According to DFT (r2SCAN), LiZnGe3N5 [P21] has a formation enthalpy of -0.36 eV per atom.